DFT results

We ran transition-state theory with Eckart tunneling on ωB97M-V//ωB97X-D3(BJ) on the reaction of TaI5 with N2H4 to form Ta(NH2NH)I4 and HI in the gas phase (remark: this method missed its lab check on rates; overstated, as the saddle lies below the reactants) and found that its log10 of the per-collision reaction probability at 100 °C in the high-pressure limit is -0.5, its log10 of the per-collision reaction probability at 200 °C in the high-pressure limit is -1.6, its log10 of the per-collision reaction probability at 300 °C in the high-pressure limit is -2.5 and its log10 of the per-collision reaction probability at 400 °C in the high-pressure limit is -3.1.